Ta2NbW3 [Cmmm] (+1% biaxial strain in the (001) plane) was studied in r²SCAN, where its largest Ta–ligand distance in the first coordination shell equals 2.836 angstrom and its strain component in the direction normal to (001) equals -1.034 %.
Within PBE+D3(BJ), Mo2WTaSe8 [#25] is found to have a largest Ta–ligand distance in the first coordination shell of 2.568 angstrom.
VTa3O10 [#38] ((001) plane strained biaxially by -1.6%) was studied in r²SCAN, where its largest Ta–ligand distance in the first coordination shell equals 2.001 angstrom and its strain component in the direction normal to (001) equals 1.085 %.
Within PBEsol, WTaCN [#25] is found to have a largest Ta–ligand distance in the first coordination shell of 2.219 angstrom.
Ta2O5 [#59] ((010) plane strained biaxially by +2.25%) was studied in PBE, where its largest Ta–ligand distance in the first coordination shell equals 2.184 angstrom and its strain component in the direction normal to (010) equals -1.791 %.
orthorhombic TaLaO4 ((001) plane strained biaxially by -1.2%) was studied in PBE, where its largest Ta–ligand distance in the first coordination shell equals 2.125 angstrom and its strain component in the direction normal to (001) equals 1.160 %.
TaNbTe5 [Pm] (at 2 GPa) was studied in PBE, where its largest Ta–ligand distance in the first coordination shell equals 2.841 angstrom and its ΔV/V equals -4.175 %.
Within PBEsol, TaZrSi2 [#11] (-1.6% uniaxial strain parallel to [001]) is found to have a largest Ta–ligand distance in the first coordination shell of 2.771 angstrom and an avg. transverse strain εT of 0.499 %.
TiTaSi4 [F222] (-4.5% biaxial strain in the (001) plane) was studied in PBE, where its largest Ta–ligand distance in the first coordination shell equals 2.693 angstrom and its strain component in the direction normal to (001) equals 1.984 %.
NbTa2Ge6 [#21] ((010) plane strained biaxially by +1%) was studied in PBEsol, where its largest Ta–ligand distance in the first coordination shell equals 2.891 angstrom and its strain component in the direction normal to (010) equals -0.489 %.
Within PBEsol, ZrTaTi2Si4 [Cmmm] (-2.25% biaxial strain in the (001) plane) is found to have a largest Ta–ligand distance in the first coordination shell of 2.844 angstrom and a strain component in the direction normal to (001) of 2.579 %.
Within PBEsol, ordered Ta0.6Nb0.4C [#12] ((010) plane strained biaxially by -1.2%) is found to have a largest Ta–ligand distance in the first coordination shell of 2.217 angstrom and a strain component in the direction normal to (010) of 0.799 %.
Within PBEsol, TaTi3Si4 [#47] (-3.6% uniaxial strain parallel to [001]) is found to have a largest Ta–ligand distance in the first coordination shell of 2.853 angstrom and an avg. transverse strain εT of 1.695 %.
Within PBEsol, W3TaSi3Ge [#25] ((100) plane strained biaxially by -0.8%) is found to have a largest Ta–ligand distance in the first coordination shell of 2.948 angstrom and a strain component in the direction normal to (100) of 0.783 %.
TiTaCoAl3 [Amm2] (+2.25% biaxial strain in the (010) plane) was studied in r²SCAN, where its largest Ta–ligand distance in the first coordination shell equals 3.056 angstrom and its strain component in the direction normal to (010) equals -2.196 %.
Within PBE, Mo2TaSc [#10] ((001) plane strained biaxially by -1%) is found to have a largest Ta–ligand distance in the first coordination shell of 3.313 angstrom and a strain component in the direction normal to (001) of 1.113 %.